Relaxed structures from a DFT study of these cases:
- S on Si's site with added H near the interface of SiO2 on Si(001)
- S on Si's site near the interface of SiO2 on Si(001)

They can include metastable forms and reference structures, such as a clean host or a free molecule. Learned potentials proposed many of the starting structures, and made any amorphous part.

A periodic cell (H7O86SSi165, net moment 1 μB), relaxed in HSE06:
259
Lattice="12.1738 0 0 0 12.1738 0 -0.3008 0.1299 29.8115" pbc="T T T"
O 0.965 8.337 0.036
O 5.978 6.091 0.133
Si 9.366 11.269 0.137
O 3.816 1.387 0.247
Si 2.458 8.961 0.423
O 10.428 10.121 0.515
Si 2.265 0.931 0.565
Si 5.295 1.925 0.718
Si 4.489 5.567 0.651
Si 7.464 6.633 0.696
Si 11.724 7.692 0.659
Si 7.125 10.58 0.657
Si 11.906 3.923 0.764
Si 9.561 3.305 0.928
O 9.867 0.336 1.025
Si 2.321 10.992 1.702
Si 3.519 7.352 1.838
Si 6.115 0.088 1.948
Si 10.911 9.447 1.95
Si 1.118 2.446 1.967
Si 12.101 5.884 2.009
Si 7.208 8.604 1.957
Si 4.824 3.748 2.079
Si 8.416 4.987 2.062
Si 9.659 1.412 2.241
Si 0.518 10.429 3.186
Si 4.17 11.573 3.158
Si 2.921 3.158 3.324
Si 1.767 6.655 3.275
Si 5.324 8.022 3.253
Si 6.642 4.298 3.422
Si 10.249 5.572 3.41
Si 9.042 9.108 3.354
Si 7.803 0.701 3.454
Si 11.585 1.793 3.46
Si 3.543 1.237 4.566
Si 1.126 8.561 4.557
Si 4.742 9.818 4.634
Si 10.879 3.689 4.7
Si 2.366 4.931 4.733
Si 5.991 6.192 4.651
Si 8.44 10.977 4.688
Si 12.124 12.124 4.736
Si 7.204 2.499 4.799
Si 9.652 7.36 4.78
Si 1.778 0.629 6.022
Si 5.326 1.856 6.02
Si 4.202 5.544 6.046
Si 11.524 7.989 6.033
Si 2.927 9.17 5.983
Si 6.579 10.386 6.009
Si 9.068 3.083 6.081
Si 0.52 4.32 6.052
Si 7.797 6.747 6.068
Si 10.261 11.579 6.061
Si 5.981 0.046 7.368
Si 9.672 1.251 7.416
Si 1.142 2.473 7.372
Si 4.775 3.693 7.385
Si 8.433 4.908 7.41
Si 12.097 6.148 7.395
Si 3.562 7.366 7.382
Si 7.174 8.574 7.398
Si 10.876 9.776 7.425
Si 2.356 10.987 7.379
Si 7.812 0.652 8.729
Si 2.953 3.098 8.742
Si 6.607 4.277 8.748
Si 10.267 5.536 8.749
Si 1.748 6.737 8.747
Si 9.008 9.174 8.738
Si 4.173 11.6 8.733
Si 11.5 1.892 8.759
Si 5.375 7.942 8.777
Si 0.53 10.426 8.757
Si -0.071 0.084 10.124
Si 3.564 1.266 10.085
Si 7.234 2.469 10.108
Si 10.909 3.73 10.136
Si 2.365 4.914 10.117
Si 5.971 6.081 10.13
Si 9.566 7.33 10.08
Si 1.112 8.567 10.072
Si 4.778 9.79 10.094
Si 8.415 11.008 10.091
Si 5.396 1.845 11.439
Si 11.391 8.009 11.351
Si 2.947 9.164 11.403
Si 10.239 11.663 11.432
Si 1.754 0.705 11.486
Si 9.061 3.114 11.462
Si 0.582 4.335 11.522
Si 4.17 5.467 11.521
Si 7.791 6.674 11.501
Si 6.599 10.385 11.457
Si 11.95 6.213 12.707
Si 3.638 7.385 12.732
Si 10.805 9.811 12.731
Si 2.331 10.979 12.742
Si 9.678 1.316 12.819
Si 7.165 8.53 12.788
Si 6.006 12.217 12.814
Si 1.202 2.516 12.937
Si 4.804 3.607 12.868
Si 8.421 4.856 12.91
S 1.363 7.014 13.974
Si 0.46 10.426 14.036
Si 8.98 9.213 14.08
Si 4.169 11.473 14.096
Si 7.831 0.746 14.153
Si 11.493 1.925 14.216
Si 10.313 5.524 14.186
Si 5.374 7.912 14.177
Si 3.112 2.883 14.341
Si 6.581 4.191 14.28
H 2.733 5.799 15.283
Si 9.681 7.422 15.403
Si 0.941 8.611 15.421
Si 8.365 11.057 15.414
Si -0.12 12.186 15.443
Si 5.978 6.098 15.511
Si 4.792 9.726 15.524
Si 3.617 0.949 15.627
Si 10.978 3.748 15.621
Si 7.17 2.374 15.755
Si 2.842 4.512 15.99
Si 7.939 6.586 16.636
Si 2.83 9.193 16.698
Si 10.262 11.413 16.723
Si 11.221 8.443 16.836
Si 6.445 10.899 16.76
Si 1.784 12.143 16.816
Si 8.931 3.56 16.872
Si 5.551 1.005 17.002
Si 0.756 4.218 16.987
O 8.348 5.072 17.103
O 2.218 10.617 17.232
Si 4.62 5.341 17.269
O 10.726 9.932 17.25
O 0.527 5.68 17.659
H 10.008 0.105 17.904
O 7.812 7.588 17.918
H 5.439 4.37 18.047
O 3.079 8.189 17.981
O 6.914 10.141 18.149
O 0.891 3.147 18.212
O 1.361 0.588 18.262
O 11.407 7.778 18.308
O 9.251 3.104 18.413
Si 4.199 7.213 18.656
Si 11.776 6.305 18.823
Si 7.023 8.668 18.811
O 10.438 5.43 18.975
O 5.512 8.12 18.965
Si 1.57 1.963 19.068
Si 4.589 1.309 19.203
O 3.18 2.166 19.22
Si 9.71 4.13 19.589
O 4.288 11.994 19.812
O 5.608 2.089 20.193
O 0.433 6.356 20.183
O 3.737 6.726 20.159
O 7.826 8.812 20.202
O 8.449 4.644 20.436
O 0.789 1.859 20.481
O 10.786 3.365 20.483
H 2.119 10.976 20.65
O 6.107 5.743 20.801
O 7.988 1.437 21.087
H 2.441 7.941 21.121
O 8.714 11.125 21.149
Si 3.455 11.375 21.085
O 10.576 0.84 21.16
Si 11.54 2.147 21.194
Si 4.733 6.353 21.405
Si 6.544 2.012 21.508
Si 7.3 4.919 21.514
Si 8.118 9.677 21.536
Si 9.098 0.419 21.672
Si 0.552 6.963 21.667
O 4.217 10.096 21.714
O 1.729 8.059 21.756
O 6.735 3.511 22.076
O 11.339 7.67 22.065
O 3.358 0.35 22.223
O 5.066 7.69 22.232
O 4.041 5.22 22.315
O 6.726 9.8 22.331
O 9.19 9 22.511
O 0.796 5.694 22.638
Si 5.241 9.248 22.616
O 5.861 1.087 22.656
O 11.78 2.627 22.718
O 7.794 5.804 22.775
Si 4.338 1.138 23.229
O 3.896 2.683 23.193
O 9.985 4.557 23.212
Si 10.392 8.229 23.229
O 9.023 0.527 23.286
Si 3.892 4.233 23.586
Si 11.018 3.495 23.85
Si 8.97 5.63 23.871
O 9.75 7.02 24.099
Si 1.088 5.313 24.17
O 11.265 9.15 24.238
O 4.992 9.419 24.213
O 2.475 4.527 24.282
O 11.294 0.231 24.486
Si 9.847 0.931 24.607
O 4.241 0.455 24.7
O -0.065 4.309 24.717
O 5.055 4.518 24.68
O 10.112 2.515 24.755
O 1.137 6.666 25.032
O 1.693 11.996 24.98
O 4.805 7.052 25.169
O 8.41 5.107 25.283
Si 5.433 8.506 25.48
O 7.056 8.503 25.639
Si 0.22 12.152 25.627
Si 11.175 9.371 25.847
Si 3.082 12.277 25.775
O 9.061 0.455 25.911
Si 4.953 5.609 25.87
O 9.587 9.417 26.123
O -0.245 10.741 26.31
Si 1.122 7.37 26.48
O 2.259 8.519 26.515
O 0.317 1.305 26.592
O 11.869 8.128 26.638
Si 8.072 9.271 26.647
O 2.908 1.391 26.748
O 3.301 11.005 26.739
Si 7.763 5.074 26.756
O 3.69 5.219 26.777
O 6.291 5.732 26.75
O 7.466 10.761 26.838
O 4.808 8.982 26.898
O 7.472 3.556 27.207
Si 8.285 12.105 27.204
Si 3.312 9.482 27.27
Si 1.559 1.924 27.477
O 1.754 3.544 27.637
O 1.398 6.198 27.582
O 7.284 1.046 27.781
Si 2.487 5 27.82
O 8.73 5.888 27.773
O 8.166 8.479 28.048
Si 7.29 2.525 28.428
O 9.326 11.737 28.382
Si 8.736 7.159 28.81
O 1.278 1.216 28.906
O 3.002 9.394 28.857
H -0.174 4.291 29.166
H 6.037 10.493 29.227
O 5.894 2.605 29.26
O 3.167 5.173 29.281
O 8.553 2.825 29.381
O 10.26 7.432 29.351

A periodic cell (H7O86SSi165, net moment 1 μB), relaxed in HSE06:
259
Lattice="12.1738 0 0 0 12.1738 0 -0.3008 0.1299 29.8115" pbc="T T T"
O 0.974 8.336 0.033
O 5.985 6.091 0.13
Si 9.376 11.267 0.134
O 3.823 1.387 0.245
Si 2.467 8.961 0.42
O 10.438 10.118 0.511
Si 2.272 0.931 0.562
Si 4.496 5.568 0.649
Si 5.301 1.926 0.714
Si 7.471 6.634 0.692
Si 11.734 7.69 0.655
Si 7.135 10.578 0.653
Si 11.915 3.923 0.759
Si 9.57 3.305 0.921
O 9.88 0.334 1.021
Si 2.33 10.991 1.698
Si 3.529 7.353 1.837
Si 6.123 0.088 1.94
Si 10.92 9.444 1.945
Si 1.127 2.447 1.963
Si 12.112 5.882 2.004
Si 7.215 8.603 1.953
Si 4.833 3.749 2.075
Si 8.426 4.988 2.056
Si 9.669 1.412 2.233
Si 0.527 10.426 3.18
Si 4.18 11.572 3.152
Si 2.93 3.158 3.32
Si 1.777 6.654 3.273
Si 5.334 8.024 3.252
Si 9.05 9.106 3.347
Si 7.812 0.701 3.444
Si 6.653 4.3 3.416
Si 10.259 5.571 3.403
Si 11.594 1.794 3.454
Si 3.555 1.237 4.558
Si 6.002 6.192 4.647
Si 1.137 8.56 4.554
Si 4.755 9.82 4.633
Si 10.888 3.688 4.695
Si 2.376 4.93 4.731
Si 8.448 10.977 4.676
Si -0.043 12.122 4.727
Si 7.217 2.499 4.788
Si 9.663 7.358 4.773
Si 1.788 0.626 6.007
Si 5.341 1.856 6.008
Si 0.529 4.317 6.046
Si 4.214 5.541 6.043
Si 11.533 7.988 6.027
Si 2.939 9.17 5.979
Si 6.593 10.39 6.006
Si 10.265 11.577 6.049
Si 9.078 3.081 6.076
Si 7.81 6.747 6.062
Si 6 0.055 7.364
Si 9.677 1.245 7.407
Si 1.148 2.463 7.359
Si 4.788 3.686 7.379
Si 8.444 4.908 7.405
Si -0.068 6.146 7.388
Si 3.576 7.364 7.378
Si 7.196 8.578 7.391
Si 10.882 9.779 7.413
Si 2.366 10.99 7.37
Si 7.826 0.659 8.739
Si 11.506 1.877 8.745
Si 2.962 3.077 8.723
Si 6.62 4.273 8.745
Si 10.276 5.535 8.744
Si 1.758 6.735 8.737
Si 9.024 9.178 8.74
Si 0.534 10.431 8.74
Si 4.185 11.614 8.718
Si 5.397 7.947 8.764
Si 1.12 8.575 10.048
Si -0.065 0.078 10.124
Si 3.566 1.259 10.092
Si 7.249 2.477 10.126
Si 10.914 3.713 10.112
Si 2.378 4.893 10.085
Si 6.009 6.088 10.114
Si 9.591 7.334 10.08
Si 4.809 9.812 10.065
Si 8.433 11.013 10.098
Si 2.963 9.2 11.35
Si 5.399 1.85 11.443
Si 11.422 7.993 11.355
Si 10.256 11.653 11.447
Si 1.755 0.68 11.499
Si 9.088 3.124 11.478
Si 0.599 4.28 11.48
Si 4.193 5.441 11.473
Si 7.82 6.68 11.505
Si 6.609 10.395 11.456
Si 3.549 7.361 12.646
Si -0.058 6.193 12.657
Si 10.797 9.783 12.742
Si 9.696 1.316 12.833
Si 7.132 8.524 12.786
Si 2.31 10.948 12.763
Si 5.995 12.22 12.818
Si 1.21 2.498 12.942
Si 4.836 3.627 12.871
Si 8.518 4.898 12.934
S 1.629 7.112 13.717
Si 7.827 0.756 14.146
Si 8.954 9.2 14.093
Si 0.446 10.359 14.085
Si 4.146 11.491 14.104
Si 11.507 1.913 14.25
Si 10.45 5.594 14.217
Si 5.294 7.909 14.159
Si 3.114 2.936 14.339
Si 6.63 4.219 14.277
H 2.518 5.828 15.312
Si 8.348 11.066 15.404
Si 5.976 6.122 15.494
Si 9.735 7.469 15.455
Si 4.744 9.73 15.526
Si -0.127 12.139 15.463
Si 3.604 0.999 15.617
Si 10.993 3.758 15.641
Si 0.884 8.663 15.618
Si 7.174 2.384 15.754
Si 2.784 4.553 16.001
Si 7.95 6.607 16.617
Si 6.422 10.899 16.744
Si 2.803 9.276 16.788
Si 10.205 11.465 16.756
Si 1.786 12.2 16.83
Si 8.931 3.579 16.871
Si 5.539 1.016 16.994
Si 0.733 4.254 17.045
Si 11.169 8.578 16.98
O 8.328 5.085 17.086
Si 4.584 5.4 17.242
O 2.357 10.752 17.347
O 10.54 10.011 17.441
O 0.461 5.746 17.64
H 9.928 0.273 17.837
O 7.807 7.608 17.898
H 5.376 4.399 18.009
O 3.084 8.269 18.064
O 6.892 10.151 18.137
O 1.293 0.702 18.225
O 0.894 3.267 18.335
O 9.248 3.124 18.412
O 11.341 7.829 18.416
Si 4.197 7.251 18.678
Si 11.743 6.338 18.848
Si 7.029 8.683 18.806
O 10.416 5.446 19.005
O 5.528 8.12 18.999
Si 1.563 2.019 19.103
Si 4.59 1.319 19.207
O 3.179 2.171 19.236
Si 9.703 4.133 19.603
O 4.302 12.005 19.822
O 5.615 2.102 20.189
O 0.439 6.345 20.188
O 3.737 6.722 20.166
O 7.848 8.831 20.185
O 0.796 1.863 20.519
O 10.78 3.361 20.49
O 8.438 4.627 20.452
H 2.129 10.977 20.638
O 6.1 5.736 20.81
O 7.991 1.451 21.092
H 2.44 7.936 21.121
Si 3.461 11.376 21.084
O 10.579 0.843 21.175
Si 11.539 2.153 21.213
O 8.708 11.139 21.155
Si 4.729 6.35 21.413
Si 6.543 2.017 21.51
Si 7.291 4.915 21.527
Si 8.127 9.683 21.529
Si 9.097 0.43 21.68
Si 0.558 6.953 21.672
O 4.224 10.097 21.712
O 1.735 8.05 21.764
O 6.723 3.51 22.096
O 11.345 7.658 22.072
O 3.352 0.345 22.228
O 5.063 7.687 22.239
O 4.033 5.219 22.325
O 6.733 9.786 22.324
O 9.205 9.009 22.5
O 5.857 1.08 22.648
O 0.801 5.684 22.644
Si 5.245 9.246 22.613
O 11.773 2.636 22.736
O 7.788 5.808 22.782
Si 4.336 1.133 23.228
O 3.897 2.68 23.197
O 9.984 4.568 23.221
Si 10.397 8.232 23.226
O 9.018 0.54 23.294
Si 3.89 4.229 23.593
Si 11.012 3.506 23.866
Si 8.967 5.641 23.874
O 9.742 7.033 24.102
Si 1.09 5.31 24.177
O 11.272 9.153 24.235
O 5.001 9.422 24.21
O 2.473 4.516 24.294
O 11.293 0.242 24.489
Si 9.845 0.941 24.613
O 4.245 0.453 24.701
O -0.07 4.318 24.733
O 5.054 4.516 24.686
O 10.105 2.525 24.769
O 1.147 6.667 25.033
O 1.695 12.002 24.979
O 4.813 7.053 25.169
O 8.409 5.115 25.286
Si 5.439 8.508 25.477
O 7.062 8.502 25.638
Si 0.221 12.158 25.626
Si 11.181 9.375 25.844
Si 3.084 12.279 25.775
O 9.062 0.458 25.915
Si 4.955 5.611 25.873
O 9.592 9.422 26.121
O -0.241 10.746 26.307
Si 1.127 7.373 26.481
O 2.265 8.52 26.517
O 0.32 1.31 26.593
O 11.874 8.133 26.636
Si 8.079 9.271 26.644
O 2.912 1.394 26.748
O 3.301 11.007 26.739
Si 7.763 5.073 26.758
O 3.691 5.227 26.78
O 6.291 5.729 26.758
O 7.469 10.759 26.84
O 4.814 8.987 26.895
O 7.476 3.553 27.204
Si 8.288 12.103 27.206
Si 3.319 9.484 27.268
Si 1.563 1.927 27.476
O 1.758 3.547 27.638
O 1.398 6.202 27.586
O 7.286 1.042 27.786
Si 2.488 5.004 27.821
O 8.733 5.883 27.777
O 8.176 8.477 28.045
Si 7.295 2.524 28.425
O 9.333 11.735 28.38
Si 8.744 7.158 28.808
O 1.283 1.217 28.905
O 3.013 9.394 28.856
H -0.164 4.291 29.161
H 6.049 10.49 29.223
O 5.9 2.61 29.258
O 3.17 5.176 29.283
O 10.269 7.429 29.349
O 8.559 2.824 29.377

A periodic cell (H7O86SSi165, charge -1), relaxed in HSE06:
259
Lattice="12.1738 0 0 0 12.1738 0 -0.3008 0.1299 29.8115" pbc="T T T"
O 0.977 8.34 0.035
O 5.992 6.091 0.135
Si 9.377 11.273 0.135
O 3.832 1.387 0.248
Si 2.471 8.962 0.428
O 10.443 10.131 0.517
Si 2.281 0.931 0.571
Si 5.31 1.925 0.726
Si 4.503 5.567 0.659
Si 7.477 6.634 0.704
Si 11.735 7.697 0.662
Si 7.137 10.581 0.662
Si 11.92 3.923 0.769
Si 9.575 3.309 0.934
O 9.871 0.348 1.014
Si 2.338 10.991 1.709
Si 3.533 7.352 1.843
Si 6.13 0.088 1.957
Si 1.132 2.445 1.971
Si 12.114 5.886 2.009
Si 7.222 8.605 1.963
Si 10.924 9.453 1.952
Si 4.839 3.748 2.085
Si 8.43 4.989 2.068
Si 9.671 1.413 2.243
Si 0.533 10.427 3.192
Si 4.186 11.569 3.17
Si 2.934 3.155 3.33
Si 1.78 6.654 3.279
Si 5.339 8.02 3.26
Si 6.657 4.299 3.429
Si 10.265 5.572 3.414
Si 9.058 9.109 3.36
Si 7.819 0.701 3.462
Si 11.598 1.789 3.463
Si 3.556 1.236 4.574
Si 1.139 8.559 4.563
Si 4.76 9.811 4.647
Si 10.895 3.686 4.703
Si 2.379 4.929 4.738
Si 6.005 6.19 4.661
Si 8.458 10.976 4.698
Si -0.036 12.122 4.744
Si 7.219 2.5 4.805
Si 9.668 7.358 4.785
Si 1.791 0.629 6.033
Si 5.34 1.857 6.024
Si 11.538 7.984 6.04
Si 2.939 9.165 5.991
Si 6.602 10.376 6.021
Si 9.086 3.082 6.088
Si 0.533 4.318 6.059
Si 4.212 5.543 6.054
Si 7.816 6.743 6.076
Si 10.278 11.575 6.075
Si 5.993 0.041 7.365
Si 9.689 1.252 7.425
Si 1.155 2.474 7.386
Si 4.783 3.689 7.393
Si 8.45 4.904 7.422
Si -0.06 6.144 7.405
Si 3.571 7.362 7.394
Si 7.203 8.564 7.416
Si 10.894 9.768 7.436
Si 2.37 10.984 7.385
Si 7.824 0.641 8.725
Si 4.189 11.595 8.734
Si 11.513 1.896 8.779
Si 2.959 3.107 8.759
Si 6.617 4.275 8.752
Si 10.287 5.528 8.764
Si 1.758 6.731 8.766
Si 5.392 7.939 8.777
Si 9.043 9.151 8.767
Si 0.549 10.412 8.768
Si -0.059 0.074 10.126
Si 3.568 1.26 10.082
Si 7.237 2.453 10.101
Si 2.397 4.924 10.15
Si 5.975 6.075 10.128
Si 9.623 7.31 10.128
Si 1.166 8.574 10.095
Si 4.785 9.788 10.092
Si 8.43 11.001 10.091
Si 10.931 3.735 10.167
Si 5.394 1.845 11.438
Si 11.467 8 11.405
Si 3.016 9.081 11.439
Si 6.612 10.374 11.448
Si 10.248 11.656 11.433
Si 1.764 0.682 11.49
Si 9.056 3.103 11.459
Si 7.795 6.667 11.493
Si 0.61 4.347 11.566
Si 4.174 5.552 11.556
Si 10.793 9.801 12.737
Si 2.351 10.932 12.708
Si 9.673 1.305 12.819
Si 4.762 3.619 12.835
Si 11.939 6.192 12.8
Si 7.16 8.518 12.787
Si 5.993 12.204 12.801
Si 1.191 2.486 12.942
Si 8.329 4.817 12.894
Si 3.362 7.294 12.906
Si 0.48 10.371 14.007
Si 7.813 0.738 14.138
Si 10.19 5.496 14.144
Si 5.303 7.882 14.072
Si 8.969 9.19 14.086
Si 4.16 11.45 14.09
Si 11.482 1.895 14.229
Si 3.101 2.862 14.326
Si 6.511 4.174 14.276
S 0.674 6.637 14.711
H 2.957 5.792 14.942
Si 9.69 7.413 15.417
Si 8.346 11.05 15.395
Si -0.122 12.125 15.433
Si 5.965 6.126 15.467
Si 0.891 8.614 15.496
Si 4.786 9.676 15.486
Si 3.608 0.94 15.609
Si 10.942 3.757 15.592
Si 7.146 2.366 15.737
Si 2.83 4.615 15.844
Si 7.922 6.587 16.611
Si 2.825 9.188 16.695
Si 6.421 10.868 16.732
Si 10.221 11.428 16.723
Si 8.906 3.557 16.848
Si 1.784 12.136 16.799
Si 0.754 4.298 16.898
Si 11.171 8.518 16.905
Si 5.542 0.981 16.98
O 8.316 5.066 17.081
Si 4.59 5.371 17.211
O 2.248 10.627 17.236
O 10.584 9.965 17.372
O 0.527 5.688 17.708
H 9.976 0.212 17.834
O 7.782 7.561 17.92
H 5.354 4.363 18
O 3.077 8.209 18.001
O 0.978 3.165 18.072
O 6.896 10.124 18.133
O 1.359 0.596 18.242
O 9.216 3.109 18.4
O 11.377 7.801 18.356
Si 4.193 7.213 18.647
Si 11.745 6.316 18.831
Si 7.011 8.657 18.802
Si 1.583 1.998 18.995
O 10.397 5.448 18.956
O 5.503 8.113 19
Si 4.594 1.306 19.177
O 3.191 2.169 19.203
Si 9.675 4.145 19.561
O 4.29 12 19.814
O 5.615 2.084 20.175
O 0.384 6.337 20.206
O 3.72 6.715 20.152
O 7.832 8.815 20.188
O 0.773 1.934 20.403
O 8.424 4.652 20.429
O 10.751 3.389 20.465
H 2.113 10.989 20.645
O 6.092 5.75 20.808
O 10.585 0.858 21.136
O 7.994 1.448 21.091
Si 11.536 2.179 21.148
H 2.422 7.923 21.085
O 8.719 11.133 21.129
Si 3.448 11.389 21.078
Si 4.716 6.362 21.397
Si 6.541 2.014 21.493
Si 7.284 4.921 21.512
Si 8.118 9.685 21.515
Si 9.111 0.425 21.653
Si 0.54 6.964 21.67
O 1.723 8.056 21.733
O 4.207 10.115 21.724
O 6.72 3.511 22.072
O 11.337 7.679 22.087
O 3.344 0.363 22.22
O 5.049 7.702 22.225
O 4.032 5.232 22.322
O 6.724 9.807 22.309
O 9.187 9.02 22.508
O 5.856 1.087 22.643
Si 5.239 9.259 22.604
O 11.786 2.649 22.679
O 0.801 5.704 22.65
O 7.784 5.799 22.779
Si 4.335 1.142 23.219
O 3.899 2.69 23.199
O 9.995 4.58 23.206
Si 10.38 8.244 23.234
O 9.045 0.509 23.271
Si 3.894 4.24 23.587
Si 11.024 3.502 23.822
Si 8.967 5.638 23.867
O 9.727 7.038 24.103
Si 1.091 5.312 24.176
O 11.255 9.161 24.248
O 5.008 9.427 24.207
O 2.48 4.53 24.294
O 11.312 0.239 24.484
Si 9.859 0.93 24.59
O 4.247 0.457 24.692
O 10.114 2.517 24.719
O -0.06 4.299 24.71
O 5.059 4.523 24.681
O 1.135 6.66 25.046
O 1.702 11.998 24.982
O 4.815 7.059 25.163
O 8.417 5.105 25.282
Si 5.443 8.514 25.473
O 7.065 8.511 25.642
Si 0.23 12.159 25.631
Si 3.093 12.28 25.773
O 9.077 0.459 25.901
Si 4.96 5.618 25.868
Si 11.179 9.379 25.857
O 9.594 9.423 26.144
O -0.239 10.75 26.315
Si 1.129 7.374 26.49
O 2.268 8.521 26.516
O 0.331 1.311 26.596
O 11.879 8.137 26.645
O 2.921 1.395 26.745
O 6.299 5.742 26.746
Si 8.076 9.279 26.656
O 3.311 11.008 26.737
Si 7.771 5.084 26.756
O 3.699 5.234 26.779
O 7.474 10.772 26.834
O 4.817 8.987 26.893
O 7.478 3.57 27.215
Si 8.302 12.112 27.198
Si 3.322 9.485 27.271
Si 1.575 1.928 27.48
O 1.77 3.549 27.636
O 1.408 6.205 27.594
O 7.305 1.059 27.772
Si 2.5 5.006 27.826
O 8.738 5.904 27.767
O 8.163 8.488 28.058
Si 7.306 2.532 28.433
O 9.338 11.737 28.378
Si 8.743 7.167 28.816
O 1.298 1.217 28.907
O 3.013 9.395 28.856
H -0.164 4.286 29.168
H 6.049 10.496 29.232
O 5.911 2.602 29.265
O 3.184 5.172 29.284
O 10.269 7.444 29.349
O 8.571 2.833 29.38
